First-principles data

Calculations on La4Sc2O (I4/mmm) with MACE-MPA-0 (machine-learned potential) (remark: without LO-TO splitting) yield a highest-frequency Γ mode without LO–TO splitting of 341 1/cm.
Calculations on Zn3GeO4 (P1) with r2SCAN (remark: doubtful: a label or description may not fit the structure that was computed) yield a Zn-site bond distance averaged over the first neighbor shell of 1.968 angstrom.
Calculations on Au2InSn (R-3m) with optB88-vdW yield a near-Fermi-level density of states (DOS, window half-width ≈ 0.2 eV) of 0.412 states/eV per atom and a mean magnitude of the group velocity on the Fermi surface of 11.72 10⁵ m/s.
Calculations on W6Mo3Cr3C7N5 (P1) (+1% biaxial strain in the (001) plane) with HSE06 yield a mean atomic volume of 9.7 Å^3/atom.
Calculations on IrCo3Ag (R3m) with vdW-DF-cx yield a near-Fermi-level density of states (DOS, window half-width ≈ 0.2 eV) of 1.267 states/eV per atom, a spin polarization near the Fermi level of -34.71 % and a largest on-site spin moment of 1.677 Bohr magnetons.
Calculations on Fe3Pt4In (Pmmm) with PET-OMat-S (machine-learned potential) yield a mean atomic volume of 15.0 Å^3/atom.
With PBEsol, we obtain for LaEuTi2O6 (P4/mmm) an a of 3.896 angstrom, a c lattice constant of 7.789 angstrom, a crystallographic density D_x of 6.778 g cm⁻³ and an average nearest-neighbor distance ⟨d_NN⟩ of 2.103 angstrom.
Calculations on K2NiF4-type calcium orthogermanate (+1.5% equibiaxial strain in (100)) with PBEsol+D3 yield a calculated minimum vertical band gap of 3.400 eV.
Calculations on MoPO5 (C2/c) with r2SCAN yield an E_form of -2.26 eV/atom.
With r2SCAN, we obtain for LiInGa4Se8 (P-42m) an electron effective mass of 0.17 m_0.
With r2SCAN, we obtain for IrSnTe4 (P2/m) (remark: doubtful: it includes the strain energy of another functional's geometry) an E_form of -0.26 eV/atom.
With TPSS, we obtain for MgLaNi2Ga2 (P-3m1) (biaxially strained by +2.4% in the (0001) plane, cell otherwise fixed) a near-Fermi-level density of states (DOS, window half-width ≈ 0.2 eV) of 0.640 states/eV per atom.